DFT results

Q: What does TASK give for NaCa2AgBr6 (R3, No. 146)?
A: The theoretical band gap is 5.3 eV.

Task: estimate the r²SCAN result for Bi2O2Se (I4/mmm, No. 139).
Answer: theoretical band gap 0.8 eV

Task: estimate the MS-B86bl result for LaScSe2 (P4/mmm) (on the lattice of YScSe2).
Answer: theoretical band gap 0.0 eV

Q: What does r2SCAN0 give for MgY2HfO6 (R3, No. 146)?
A: The theoretical band gap is 7.6 eV.